## TaCu3(111) surface [#225]
r2SCAN results
WF: 4.9 eV

## V4GaC2(10-11) surface [#194]
r2SCAN results
WF: 4.1 eV

## Mn3N(10-10) surface [#182]
r2SCAN results
WF: 3.4 eV

## FeNi5P(001) surface [#123]
r2SCAN results
WF: 5.4 eV

## FePt5(131) surface [#65]
r2SCAN results
WF: 5.4 eV

## Ti2NbSi [P42/n], (120) surface
PBEsol results
WF: 3.8 eV

## Co2AlGe(331) surface [#225]
r2SCAN results
WF: 4.5 eV

## Mn5CuGa4(105) surface [#123]
r2SCAN results
WF: 4.5 eV